Formula  Space group  Method  Log moment slope with log volume  Hydrostatic bulk modulus [GPa]
tetragonal SnZnRu  I4/mmm  r²SCAN  22.3  138
tetragonal SnCe2O2  I4/mmm  r²SCAN  1.23  57.9
Rh2Pd2Pt3  C2/m  r²SCAN  5.80  223
orthorhombic Ru2CoLaB2  Cmmm  r²SCAN  4.70  204
Ti4VAu3  P4/mmm  r²SCAN  3.92  136
orthorhombic Al2FeY  Cmcm  r²SCAN  0.91  85.0
FeAu2InO6  C2/c  r²SCAN+U  0.10  156
Mn3GeC  Cmcm  r²SCAN  1.05  125
orthorhombic Mg3Ca2Ba3  Immm  r²SCAN  2.94  15.9
tetragonal Au5Cu4Mn  P4/mmm  r²SCAN  0.29  146
MgMnIn4Se8  R3m  r²SCAN+rVV10  0.08  62.1
orthorhombic Pd3CoY4  Pmm2  r²SCAN  1.87  78.6
cubic GaAuCuMn  F-43m  r²SCAN  0.40  125
ScFe4Ru  F-43m  r²SCAN  0.55  173
orthorhombic Y4C2As  Cmcm  r²SCAN  -0.22  97.3
tetragonal In5Mn  I4/mcm  r²SCAN  0.54  45.9
tetragonal GaCr3N  P-4m2  r²SCAN  1.09  128
monoclinic WVAs4  Cm  r²SCAN  3.23  138
tetragonal Zn9AgMn2  P4/mmm  r²SCAN  0.71  95.9
tetragonal SnGa2Sc5  I4/mcm  r²SCAN  0.66  75.4
Nb12VSn3  Pmmm  r²SCAN  7.50  171
half-Heusler MnPdSb  F-43m  r²SCAN  0.29  102
rhombohedral Pd4MnMg2Sb  R-3m  r²SCAN  0.18  119
tetragonal ZnPd2Ti3  P4mm  r²SCAN  1.66  145
cubic ScBa2GeO6  Fm-3m  r²SCAN  0.32  154
orthorhombic Ti2ZrSb  Cmcm  r²SCAN  1.65  116
tetragonal InPdTeO6  P4_2nm  r²SCAN  -0.51  171
tetragonal Pt2FeSc  P4/mmm  r²SCAN  0.60  175
RhTi2Te4  C2/m  r²SCAN  3.70  65.1
orthorhombic InZnLa3  Cmcm  r²SCAN  1.28  38.4
tetragonal GaMg3Y4  P4/mmm  r²SCAN  -0.84  49.1
monoclinic ScYC  C2/m  r²SCAN+rVV10  0.60  71.0